## P/Ge(111) at +2.5% strain
Our DFT code (LDA) results
energy change upon grafting: 1.03 eV per site
IP: 5.50 eV
E_ea: 5.50 eV

## two-thirds H-terminated, one-third I-terminated Si(111) surface held at +0.8% strain
Our DFT code (LDA) results
energy change upon grafting: -0.278 eV per site
IP: 5.07 eV
E_ea: 4.65 eV

## (111) face of diamond with OH groups on one third of the sites and hydrogen on the rest
VASP (PBE) results
energy change upon grafting: 0.340 eV per site
IP: 3.90 eV
E_ea: -0.235 eV

## Si(111) with mixed H/I/OCH3 termination (1/3 ML each) under −1.5% strain
PBEsol results
energy change upon grafting: -0.379 eV per site

## 1:1:1 Cl/F/H-terminated diamond (111) surface (ε = +2.5%)
PBEsol results
energy change upon grafting: 0.806 eV per site

## mixed H/Cl-terminated 3C-SiC(111) (Si face, H:Cl = 2:1, ε = −1%)
Our DFT code (LDA) results
energy change upon grafting: -0.294 eV per site

## ⅓ CN + ⅓ F + ⅓ N on the C face of 3C-SiC(111) at −0.5% strain
VASP (PBE) results
energy change upon grafting: 0.310 eV per site

## (2/3 CH3 + 1/3 SiH3)/Si(111) (ε = +3%)
Our DFT code (LDA) results
energy change upon grafting: 0.121 eV per site
IP: 4.26 eV

## Si(111) terminated with 2/3 CH3 and 1/3 Br under −2% strain
PBEsol results
energy change upon grafting: -0.0374 eV per site

## mixed Cl/NC-terminated Si(111) (Cl:NC = 2:1)
PBEsol results
energy change upon grafting: -0.523 eV per site

## ⅓ CH3 + ⅓ H + ⅓ N on the C face of 3C-SiC(111) at +2% strain
VASP (PBE) results
energy change upon grafting: -0.0464 eV per site
IP: 4.47 eV
E_ea: 3.24 eV

## (2/3 CN + 1/3 I)/3C-SiC(111) (Si face, ε = −2%)
PBEsol results
energy change upon grafting: 0.460 eV per site

## −0.5% strained Si(111) with a mixed 2:1 P/CF3 termination
VASP (PBE) results
energy change upon grafting: 0.184 eV per site
IP: 6.08 eV
E_ea: 5.55 eV

## CF3 on Ge(111) at −0.5% strain
Our DFT code (LDA) results
energy change upon grafting: 0.796 eV per site
IP: 5.73 eV
E_ea: 5.73 eV